HSE06 run on ordered Cd₀.₂₅Zn₀.₇₅O (P4̄m2), -1% [001] uniaxial strain finished: average volume per atom = 13 A^3/atom
LDA run on Zn₄HgCdS₂Te₄ (C222) (remark: doubtful: the gap is so narrow that the bands may be inverted) finished: electron band mass = 0.04 m₀
HISS run on Ti₃TaC (titanium tantalum carbide) (Pm3̄m) finished: average volume per atom = 15 A^3/atom
BEEF-vdW run on WRh₂Cu intermetallic (I4/mmm) (remark: without LO-TO splitting) finished: highest Γ-point phonon frequency = 224 cm⁻¹
PBEsol run on PdIn intermetallic (P6/mmm) finished: density of states within about 0.2 eV of the Fermi energy = 0.412 states/eV per atom, isotropically averaged Drude plasma energy = 5.574 eV, intraband plasma frequency ω_p (E ∥ ab) = 3.420 eV, c-axis Drude plasma frequency = 8.355 eV, ρ × λ (directional average) = 13.95 10⁻¹⁶ Ω m², (ρλ)_ab = 29.64 10⁻¹⁶ Ω m²
PBEsol run on RhBaO₆I (P312), +2.25% shear, axes [112̄0] and [0001] (remark: without LO-TO splitting) finished: highest Γ-point phonon frequency = 650 cm⁻¹
PET-MAD-S 1.6 (machine-learned potential) run on Ba₂Pt₂ZnCd intermetallic (C2/m) finished: shear sound speed (polycrystalline) = 1.444 km/s, Debye temperature from elastic constants = 160.6 K
GFN1-xTB (tight binding) run on ordered AlP₀.₇₅As₀.₂₅ (P4̄m2), under uniaxial strain of +1.6% in the [100] direction, other dimensions fixed finished: strain energy = 2.065 meV per atom, uniaxial stress (+ tensile, − compressive) = 1.875 GPa
HSE06 run on Ta₃ZrC₄ (tantalum zirconium carbide) (Pmmm) finished: softest optical mode frequency at q = 0 (negative if unstable) = 89.35 cm⁻¹
MS-B86bl run on ScCu₂In₃ intermetallic (P6/mmm) finished: average volume per atom = 20 A^3/atom
r2SCAN run on WAlO4 (C2/m) (remark: without LO-TO splitting) finished: highest Γ-point phonon frequency = 895 cm⁻¹
SCAN run on NiAs-type BaO (P63/mmc), +2.4% uniaxial strain along [1-100] finished: average volume per atom = 21 A^3/atom
vdW-DF3-opt2 run on In4NP3 (P3m1) finished: average volume per atom = 23 A^3/atom
r2SCAN run on Mg2ZnTe3 (P63/mcm) (remark: without LO-TO splitting) finished: highest Γ-point phonon frequency = 278 cm⁻¹
PBEsol run on RhAsSe (P2₁3), biaxial ε_∥ = -1.5%, (111) plane finished: strain energy = 6.807 meV per atom, mean in-plane stress σ_∥ (positive = tensile) = -4.302 GPa
PBEsol run on Rb₂AgAlBr₆ (rubidium silver aluminum bromide) (Fm3̄m) finished: formation energy per atom = -1.3 eV/atom